We ran r2SCAN on SrYPd2In4 (Amm2) and found that its shear modulus is 30.0 GPa, its Young's modulus is 79.0 GPa, its Poisson ratio is 0.32, its density is 7.60 g/cm³, its hydrostatic bulk modulus is 71.2 GPa and its universal anisotropy index is 0.97. When Ca$_5$Zn$_4$ (No. 12) is calculated with r2SCAN, the permittivity at 633 nm (ε1) is -12 and the permittivity at 633 nm (ε2) is 5.9.